First-principles data

## CuMg8Mn7O24 (copper magnesium manganese oxide) (P-1)
r2SCAN+U results
K0: 179 GPa

## Sr2BiSbO6 (P2_1/c)
r2SCAN meta-GGA results
K0: 135 GPa

## Ti2Ru2Pt2Al (I4/mmm)
r2SCAN meta-GGA results
K0: 216 GPa

## TaNb5C6 (tantalum niobium carbide) (P6_3/mcm)
r2SCAN meta-GGA results
K0: 316 GPa

## Zr2CoRu intermetallic (Fm-3m)
r2SCAN meta-GGA results
K0: 160 GPa

## La2Zn3Cl12 (lanthanum zinc chloride) (C2/c)
r2SCAN+rVV10 results
K0: 34 GPa

## CeHfO2N (Pna2_1)
r2SCAN meta-GGA results
K0: 186 GPa

## VIr3 intermetallic (Pm-3m)
r2SCAN meta-GGA results
K0: 349 GPa

## IrSi (iridium silicide) (P2_13)
r2SCAN meta-GGA results
K0: 271 GPa

## CdRh2Se4 (cadmium rhodium selenide) (Fd-3m)
r2SCAN+rVV10 results
K0: 96 GPa

## Ta2W2As (tantalum tungsten arsenide) (P4/nmm)
r2SCAN meta-GGA results
K0: 150 GPa

## La2OTe2 (Ibam)
DFT (PBEsol) results
K0: 64 GPa